Simulation summary

At the DFT (LDA) level, the (11-20) face of BeNaP (P-6m2) (14.6 Å film) shows an ionization potential of 4.14 eV.
According to PBEsol+D3(BJ), an atomically thin sheet of As2Se3 (P-3m1) (1 layer) has an ionization potential of 5.09 eV.
At the optPBE-vdW level, an atomically thin sheet of AlInS3 (C2/m) (2 layers) shows an ionization potential of 6.95 eV.
According to HSEsol, the (110) surface of LaNbO4 (Cmc21) (7.6 Å film) has an ionization potential of 6.75 eV.